First-principles data

| compound | case | method | remark | highest occupied molecular orbital (HOMO) energy with respect to the vacuum on the atom's side of the sheet [eV] | energy of the lowest unoccupied state referenced to the atom-side vacuum level [eV] |
|---|---|---|---|---|---|
| one Cd atom on free-standing monolayer 1T-ZrS2 with two S vacancies, one in each face and as close as they can be | where it lands, in a periodic sheet of 46 atoms | HSE06+rVV10 on r²SCAN+rVV10 geometries | the spin state depends on the k-mesh | -5.00 | -4.65 |
| single Ca atom on free-standing monolayer 1H-MoTe2 with a single Mo vacancy | adsorption minimum, periodically repeated 62-atom sheet | r²SCAN+rVV10 | - | -3.99 | -3.66 |
| one Cs atom on free-standing pristine monolayer 1T-PtS2 | where it lands, in a periodic sheet of 48 atoms | HSE06+rVV10 on r²SCAN+rVV10 geometries | the spin state depends on the k-mesh | -3.38 | -2.78 |